Calculated properties

Crystal & Space group & Functional & Result \\
\hline
Sr2BiI & R-3m & MACE-MPA-0 (machine-learned potential) & bulk modulus 18 GPa \\
AuCdAlTe$_3$ & Cm & PBEsol & mean distance from the Au site to its 4 nearest neighbours 2.709 Å \\